DFT results

Compound	Symmetry	System	Functional	Result
Mg2CoIrSn2	P-4m2	-	r²SCAN	volume per atom 18.8 Å^3/atom
VCo3	-	thin (0001)-oriented layer, roughly 14 Å in thickness, outermost Co sites occupied by Ru	HSE	computed energy band gap 0.00 eV